{"formula": "substitutional C at the Al site 2.2 Å below the Al/Rh-terminated RhAl(110) surface", "case": "C relaxes off the site", "xc": "RPBE on rescaled rev-vdW-DF2 geometries", "remark": "the same calculation in rev-vdW-DF2 missed its lab check on pure metals; run without spin, though it may be magnetic", "ΔE_f(C_Al) vs. CH4(g) − 2 H2(g) and solid Al [eV]": 5.69, "segregation energy relative to the equivalent site 4.3 Å below the surface (negative if this site is favored) [eV]": -0.85}
{"formula": "the gas-phase dissociative electron attachment e⁻ + VCl2 → VCl + Cl⁻", "xc": "B2GP-PLYP-D3(BJ)//ωB97X-D3(BJ)", "remark": "not checked against measurements", "thermodynamic threshold energy at 0 K [eV]": 1.28}